DFT results

* InAl<sub>2</sub>BAs<sub>4</sub> in P3m1: r²SCAN ΔE<sub>f</sub> -0.21 eV atom⁻¹
* InGaAlP<sub>3</sub> in P3m1: HSE06@PBE calculated minimum direct energy gap 1.766 eV
* AcN in P63mc, +1.5% biaxial strain in the (0001) plane: PET-OMat-S (machine-learned potential) (remark: without LO-TO splitting) highest optical phonon frequency at Γ 376 cm-1
* ordered Ta<sub>5</sub>Ge<sub>1.5</sub>Si<sub>1.5</sub> in Fmm2, uniaxial strain ∥ [100]: +2.4%: LDA average DOS within approximately ±0.4 eV of the Fermi level 0.385 states/eV per atom